DFT results

[ωB97M-V//PBE0-D3(BJ)] gas-phase reaction CuCp(CNMe) → CuCp + CNMe, CNMe: methyl isocyanide (remark: this method missed its lab check; unsure, as CCSD(T) disagrees): ΔG (700 K, 1 bar) = 88 kJ/mol